{"formula": "atomic N on Rh (111) pre-dosed with Me-amd at 2.5 nm⁻²", "case": "1.57 nm² cell, Me-amd: N,N'-dimethylacetamidinate", "xc": "rev-vdW-DF2", "remark": "this method missed its lab check on clean surfaces; the clean surface's cell may differ in width", "change in adsorption energy from the clean surface (positive if weaker) [eV]": -0.02}
{"formula": "CHOH on Mo(110) with 10.7 preadsorbed CO per nm²", "case": "1.12 nm² cell", "xc": "RPBE//rev-vdW-DF2", "remark": "the same calculation in rev-vdW-DF2 missed its lab check on clean surfaces; an adsorbed state may be short-lived", "change in adsorption energy from the clean surface (positive if weaker) [eV]": 1.38}